Formula, Case, Theory, Remark, Result
"H/Si(100)-(2×1) (1 ML, one H per dimer atom)", "C atom (in C6H18N3Sn; bonded to 3 H and N; one of 6 alike) of the adsorbed product of the step Si-H* + Sn(NMe2)4 → Si-Sn(NMe2)3* + HNMe2, surface coverage 0.85 nm⁻²", HSE06 ΔSCF on r²SCAN+rVV10 geometries, "its lab check passed, but had no case like this; the product may have lower forms", "C 1s binding energy (referenced to the vacuum level of the adsorbate-free surface, calibrated to one measured line) 289.84 eV"
clean Mo(110), "C atom (in C3H7Si; bonded to 2 H and 2 C) of reacted Si(nPr)Cl3 (split into C3H7Si (on Mo) and 3 × Cl (on Mo)), surface coverage 0.89 nm⁻²", PBEsol ΔSCF on r²SCAN+rVV10 geometries, "its lab check passed, but had no case like this; other products may be lower; a charge-transfer final state, so the main line may lie higher", "C 1s binding energy (referenced to the Fermi level, calibrated to one measured line) 284.74 eV"
hydroxylated m-HfO₂(1̄11) slab with 2.3 singly coordinated and 2.3 bridge-bonded OH groups per nm² of surface, "C atom (bonded to 2 H and 2 C; C-C 1.53 to 1.54 Å) of intact adsorbed BuPO3H2, surface coverage 0.76 nm⁻²", HSE06 ΔSCF on r²SCAN+rVV10 geometries, "its lab check passed, but had no case like this; at best metastable, as a reacted form is lower", "C 1s binding energy (referenced to the vacuum level of the adsorbate-free surface, calibrated to one measured line) 290.20 eV"
amorphous Al₂O₃ with a surface OH density of 7.2 nm⁻², "C atom (bonded to 3 H and N; one of 2 alike) of intact adsorbed HNMe2, surface coverage 0.90 nm⁻²", HSE06 ΔSCF on r²SCAN+rVV10 geometries, "one small patch, and a learned potential made the glass; the surface is metastable, as it has a lower form", "C 1s binding energy (referenced to the vacuum level of the adsorbate-free surface, calibrated to one measured line) 291.49 eV"
α-cristobalite SiO2(101) with 4.9 single silanols per nm², "C atom (in C2H5Zn; bonded to 3 H and C) of the adsorbed product of the step O-SiMe3* + ZnEt2 → O-ZnEt* + SiMe3Et (earlier: SiMe3(NMe2) binds at O-H and loses NMe2 as HNMe2), coverage 0.61 per nm²", HSE06 ΔSCF on r²SCAN+rVV10 geometries, "its lab check passed, but had no case like this; the product may have lower forms", "C 1s binding energy (referenced to the vacuum level of the adsorbate-free surface, calibrated to one measured line) 290.14 eV"
bare amorphous InGaZnO4, "C atom (bonded to 3 H and Pt; one of 3 alike) of intact adsorbed Pt(MeCp)Me3, coverage 0.86 per nm²", PBEsol ΔSCF on r²SCAN+rVV10 geometries, "its lab check passed, but had no case like this; one small patch, and a learned potential made the glass", "C 1s binding energy (referenced to the vacuum level of the adsorbate-free surface, calibrated to one measured line) 289.99 eV"
clean NiAl(110) surface, "C atom (bonded to 3 H and N; one of 8 alike) of intact adsorbed Sn(NMe2)4, surface coverage 1.08 nm⁻²", RPBE ΔSCF on r²SCAN+rVV10 geometries, "its lab check passed, but had no case like this; partly dissociated, with a bond stretched by over 18%", "C 1s binding energy (referenced to the Fermi level, calibrated to one measured line) 285.16 eV"
hydroxyl-covered hexagonal La₂O₃(0001) bearing 10.0 OH groups per square nanometer, "C atom (in C4H12HfN2; bonded to 3 H and N; one of 4 alike) of the adsorbed product of the step O-H* + O-Hf(NMe2)3* → (O)2Hf(NMe2)2* + HNMe2 (earlier: Hf(NMe2)4 binds at O-H and loses NMe2 as HNMe2), surface coverage 0.83 nm⁻²", r²SCAN ΔSCF on r²SCAN+rVV10 geometries, "its lab check passed, but had no case like this; one of several forms of this termination; the surface is metastable, as it has a lower form; the product may have lower forms; a little less sure, as it converged slowly", "C 1s binding energy (referenced to the vacuum level of the adsorbate-free surface, calibrated to one measured line) 289.33 eV"
bare Ru(0001), "C atom (bonded to 3 H, and to 3 Ru of the surface) of intact adsorbed CH3, coverage 0.99 per nm²", RPBE ΔSCF on r²SCAN+rVV10 geometries, -, "C 1s binding energy (referenced to the Fermi level, calibrated to one measured line) 284.18 eV"
"Si₃N₄ (amorphous, 4.3 NH₂ + 4.3 NH per nm²)", "C atom (bonded to 3 H and C) of intact adsorbed butanal, surface coverage 0.86 nm⁻²", HSE06 ΔSCF on r²SCAN+rVV10 geometries, "its lab check passed, but had no case like this; one small patch, and a learned potential made the glass; the surface is metastable, as it has a lower form; at best metastable, as a reacted form is lower", "C 1s binding energy (referenced to the vacuum level of the adsorbate-free surface, calibrated to one measured line) 289.71 eV"